TaRu (space group Pm-3m) by a learned potential, which relaxed it where DFT didn't -> volume from machine-learning force field relaxation without DFT refinement 15.63 Å^3/atom, ML-potential formation energy at its own relaxed geometry -0.307 eV/atom, energy above hull (E_hull) from relaxation with only a machine learning interatomic potential 90 meV atom⁻¹
GaMg (space group #221) by a learned potential, which relaxed it where DFT didn't -> volume from machine-learning force field relaxation without DFT refinement 19.06 Å^3/atom, ML-potential formation energy at its own relaxed geometry -0.108 eV/atom, energy above hull (E_hull) from relaxation with only a machine learning interatomic potential 36 meV atom⁻¹
Rh4Ru2Mo3B6 (space group #1) by a learned potential, which relaxed it where DFT didn't -> volume from machine-learning force field relaxation without DFT refinement 10.81 Å^3/atom, ML-potential formation energy at its own relaxed geometry -0.316 eV/atom, energy above hull (E_hull) from relaxation with only a machine learning interatomic potential 63 meV atom⁻¹
Hg3SrTe (space group #129) by a learned potential, which relaxed it where DFT didn't -> volume from machine-learning force field relaxation without DFT refinement 31.04 Å^3/atom, ML-potential formation energy at its own relaxed geometry -0.674 eV/atom, energy above hull (E_hull) from relaxation with only a machine learning interatomic potential 134 meV atom⁻¹
In2MgTe3 (space group #71) by a learned potential, which relaxed it where DFT didn't -> volume from machine-learning force field relaxation without DFT refinement 28.26 Å^3/atom, ML-potential formation energy at its own relaxed geometry -0.552 eV/atom, energy above hull (E_hull) from relaxation with only a machine learning interatomic potential 82 meV atom⁻¹
AlBe2Pd (space group #225) by a learned potential, which relaxed it where DFT didn't -> volume from machine-learning force field relaxation without DFT refinement 11.11 Å^3/atom, ML-potential formation energy at its own relaxed geometry -0.300 eV/atom, energy above hull (E_hull) from relaxation with only a machine learning interatomic potential 217 meV atom⁻¹
La2HgO2Se2 (space group P-3m1) by a learned potential, which relaxed it where DFT didn't -> volume from machine-learning force field relaxation without DFT refinement 24.50 Å^3/atom, ML-potential formation energy at its own relaxed geometry -2.388 eV/atom, energy above hull (E_hull) from relaxation with only a machine learning interatomic potential 161 meV atom⁻¹
Al2Ir3Y (space group #191) by a learned potential, which relaxed it where DFT didn't -> volume from machine-learning force field relaxation without DFT refinement 16.66 Å^3/atom, ML-potential formation energy at its own relaxed geometry -0.851 eV/atom, energy above hull (E_hull) from relaxation with only a machine learning interatomic potential 117 meV atom⁻¹
SnLa2Ca (space group #123) by a learned potential, which relaxed it where DFT didn't -> volume from machine-learning force field relaxation without DFT refinement 31.63 Å^3/atom, ML-potential formation energy at its own relaxed geometry -0.456 eV/atom, energy above hull (E_hull) from relaxation with only a machine learning interatomic potential 87 meV atom⁻¹
Be3AuSc3Si2 (space group #189) by a learned potential, which relaxed it where DFT didn't -> volume from machine-learning force field relaxation without DFT refinement 14.87 Å^3/atom, ML-potential formation energy at its own relaxed geometry -0.609 eV/atom, energy above hull (E_hull) from relaxation with only a machine learning interatomic potential -10 meV atom⁻¹
NiCa8Ge (space group #225) by a learned potential, which relaxed it where DFT didn't -> volume from machine-learning force field relaxation without DFT refinement 37.20 Å^3/atom, ML-potential formation energy at its own relaxed geometry -0.097 eV/atom, energy above hull (E_hull) from relaxation with only a machine learning interatomic potential 122 meV atom⁻¹
ScBC (space group #187) by a learned potential, which relaxed it where DFT didn't -> volume from machine-learning force field relaxation without DFT refinement 8.81 Å^3/atom, ML-potential formation energy at its own relaxed geometry -0.673 eV/atom, energy above hull (E_hull) from relaxation with only a machine learning interatomic potential 15 meV atom⁻¹
YRh4Si6 (space group P-6m2) by a learned potential, which relaxed it where DFT didn't -> volume from machine-learning force field relaxation without DFT refinement 14.59 Å^3/atom, ML-potential formation energy at its own relaxed geometry -0.728 eV/atom, energy above hull (E_hull) from relaxation with only a machine learning interatomic potential 111 meV atom⁻¹
Ca2Au (space group I4/mmm) by a learned potential, which relaxed it where DFT didn't -> volume from machine-learning force field relaxation without DFT refinement 28.94 Å^3/atom, ML-potential formation energy at its own relaxed geometry -0.481 eV/atom, energy above hull (E_hull) from relaxation with only a machine learning interatomic potential 67 meV atom⁻¹
LiZrPdSn (space group F-43m) by a learned potential, which relaxed it where DFT didn't -> volume from machine-learning force field relaxation without DFT refinement 17.06 Å^3/atom, ML-potential formation energy at its own relaxed geometry -0.607 eV/atom, energy above hull (E_hull) from relaxation with only a machine learning interatomic potential 97 meV atom⁻¹
Tl5Cs3 (space group #63) by a learned potential, which relaxed it where DFT didn't -> volume from machine-learning force field relaxation without DFT refinement 46.39 Å^3/atom, ML-potential formation energy at its own relaxed geometry -0.078 eV/atom, energy above hull (E_hull) from relaxation with only a machine learning interatomic potential 100 meV atom⁻¹